Co3Ni2Pt3Cu (001) surface in C2 by r2SCAN => surface energy 1.77 J m⁻²